First-principles data

HSE06 predicts that a neutral missing calcium atom (next to 3 Ca, 1 In and 12 Rh) in monoclinic Ca3InRh8 (space group Cm, monoclinic) (36-atom host supercell) has a D(E) averaged from about 0.4 eV below to about 0.4 eV above E_F of 0.586 states/eV per atom.
PBEsol gives titanium on the zirconium site (13-fold site) in hexagonal FeSb2Zr6 (space group P-62m, hexagonal) (doped with 2.78% titanium) a D(E) averaged from about 0.4 eV below to about 0.4 eV above E_F of 0.956 states/eV per atom.
r²SCAN gives a freestanding sheet of AsCo2Te2 a D(E) averaged from about 0.4 eV below to about 0.4 eV above E_F of 0.457 states/eV per atom.
TM gives hafnium on the tantalum site (3-fold site) in AlC2Ta3 MAX phase (doped with 4.17% hafnium) a D(E) averaged from about 0.4 eV below to about 0.4 eV above E_F of 0.236 states/eV per atom.
r²SCAN predicts that Nb5Si3 (space group I4/mcm) has a D(E) averaged from about 0.4 eV below to about 0.4 eV above E_F of 0.394 states/eV per atom.
r²SCAN gives trigonal BaGa2Pd2Sr (space group P-3m1, trigonal) a D(E) averaged from about 0.4 eV below to about 0.4 eV above E_F of 0.703 states/eV per atom.
PBEsol predicts that monoclinic Co5Ta5TiW (space group Cm, monoclinic) (remark: not the ground state) has a D(E) averaged from about 0.4 eV below to about 0.4 eV above E_F of 1.026 states/eV per atom, a spin polarization near the Fermi level of 5.27 %, a maximum spin magnetic moment on a single atom of 1.200 Bohr magnetons and an enthalpy of mixing ΔH_mix from the Immm end members Ti6WCo5 and Ta6WCo5 of 0.471 meV atom⁻¹.
MS-B86bl predicts that orthorhombic Co3PdSi4Zr2 (space group C222, orthorhombic) has a D(E) averaged from about 0.4 eV below to about 0.4 eV above E_F of 0.534 states/eV per atom and an enthalpy of mixing ΔH_mix from the I4/mmm end members Co2ZrSi2 and Pd2ZrSi2 of 29.22 meV atom⁻¹.
HSE06 predicts that Ni2Fe2Pd3 (space group Cm) has a D(E) averaged from about 0.4 eV below to about 0.4 eV above E_F of 0.364 states/eV per atom, a spin polarization near the Fermi level of -36.08 % and a maximum spin magnetic moment on a single atom of 3.397 Bohr magnetons.
PBEsol predicts that bismuth on the tungsten site (site 2 of 2) in hexagonal tungsten mononitride (WN) (space group P63mc, hexagonal) (1-in-16 replacement) has a D(E) averaged from about 0.4 eV below to about 0.4 eV above E_F of 0.419 states/eV per atom.
r²SCAN gives tetragonal Cu2LaO4 (space group I41/a, tetragonal) a D(E) averaged from about 0.4 eV below to about 0.4 eV above E_F of 0.215 states/eV per atom, a spin polarization near the Fermi level of 79.74 % and a maximum spin magnetic moment on a single atom of 0.342 Bohr magnetons.
HSE06 predicts that neutral antisite sulfur on the selenium sublattice in orthorhombic S3Sc4Se (space group Cmmm, orthorhombic) (32-atom host supercell) has a D(E) averaged from about 0.4 eV below to about 0.4 eV above E_F of 0.398 states/eV per atom.